Calculations on a neutral vacancy on the Ag sublattice in AgCu2SbTe4 [I-42m] (40 atoms per supercell) with DFT-LDA yield a density of electronic states g(E) within roughly 0.4 eV on either side of the Fermi level of 0.423 states/eV per atom.
With optPBE-vdW, we obtain for an Ag atom occupying a Pd lattice site (14-fold site) in Pd3Si [I-4] (Ag doping level: 4.17%) a density of electronic states g(E) within roughly 0.4 eV on either side of the Fermi level of 0.421 states/eV per atom.